formula & space group & system & theory & remark & result \\
\hline
(001)-oriented Ag$_{3}$F$_{12}$Sb surface & P$\bar{1}$, no. 2 & half a layer of F termination above F and 2 F and, on the other side, half a layer of F termination above F and F & r2SCAN & - & mean surface energy γ 0.30 J/m²; mean tensile surface stress averaged over in-plane directions 0.2 N/m \\
(001)-oriented Ba$_{2}$F$_{8}$Zr surface & Pnma, no. 62 & F termination above 2 F & r2SCAN & - & γ$_{surf}$ 0.6 J/m² \\
(001)-oriented CuNb$_{4}$Si surface & P4/mcc, no. 124 & half a layer of CuSi termination above 4 Nb & r2SCAN & - & direction-averaged surface stress (tensile positive) 2.6 N/m \\
(101)-oriented Bi$_{2}$FeO$_{6}$ surface & P4$_{2}$/mnm, no. 136 & O termination above BiO and BiO and, on the other side, O termination above FeO & r2SCAN & - & mean surface energy γ 0.72 J/m²; mean tensile surface stress averaged over in-plane directions 0.1 N/m \\
(20$\bar{1}$)-oriented C$_{6}$H$_{2}$Cl$_{3}$OTl surface & C2/c, no. 15 & HCl (out of TlHOCl) termination above C, C, Cl (out of HCl), C, C, H (out of HCl), C, C, TlO (out of TlHOCl) and Cl, from the bulk band edges & HSE06 & - & VBM depth below vacuum 5.9 eV \\
Ga$_{2}$Mg$_{2}$S$_{2}$Se$_{3}$ & P$\bar{3}$m1, no. 164 & - & HSE06 & - & computed 1L band gap 1.79 eV \\
CCsNSe & Pnma, no. 62 & C vacancy (V$_{C}$), in equilibrium with the phases into which the crystal would decompose & r²SCAN+rVV10 with HSE06 band edges & - & ΔE$_{f}$(q = +2) with the Fermi energy at the VBM 1.39 eV; ΔE$_{f}$(q = +1) with the Fermi energy at the VBM 1.19 eV; ΔE$_{f}$(q = 0) with the Fermi energy at the VBM 1.83 eV; ΔE$_{f}$(q = -1) with the Fermi energy at the VBM 4.90 eV; ΔE$_{f}$(q = -2) with the Fermi energy at the VBM 8.81 eV \\
monoclinic HfO$_{2}$ & P2$_{1}$/c, no. 14 & Y–vacancy complex (Y$_{Hf}$–V$_{O}$) & HSE06 & the host may rearrange around Y_Hf(+1) & E$_{bind}$ (Fermi level at the host's own trapped hole's level, > 0 is attractive) 0.27 eV \\